DFT results

| Compound | Symmetry | Functional | Bulk modulus K [GPa] |
|---|---|---|---|
| CsP3O8 | P-1 | r2SCAN+rVV10 | 22 |
| Rb5GdMo4O16 | P2/m | r2SCAN+U | 37 |
| PbCu2HgTe2S2 | C2 | r2SCAN+rVV10 | 57 |
| Mg2Ge3O8 | C2/m | DFT-r2SCAN | 164 |